Computed values

TiSi2 in Fddd, interstitial Cl, most stable site, Cl takes a site of Si and pushes that atom out, Cl next to 5 Ti and 10 Si, host Si displaced off the lattice sites; r2SCAN meta-GGA; closest Cl-Ti contact 2.55 Å; closest Cl-Si contact 2.78 Å; off-center displacement of Cl from the vacancy at the nearest ideal Si site 0.11 Å
tetragonal titanium trialuminide in #139, Cl bound to the Al vacancy, energetically preferred site on the aluminum sublattice, chlorine adjacent to 4 Ti and 8 Al; r2SCAN meta-GGA; closest Cl-Ti contact 2.55 Å; closest Cl-Al contact 2.99 Å; off-center displacement of Cl from the vacancy at the nearest ideal Al site 0.00 Å